First-principles data

Calculations on Ca3Ag3AsP2 [P-62m] with HSE06 (remark: doubtful: it includes the strain energy of another functional's geometry) yield a mixing energy relative to CaAgP and CaAgAs in the P-62m structure of -0.232 meV atom⁻¹.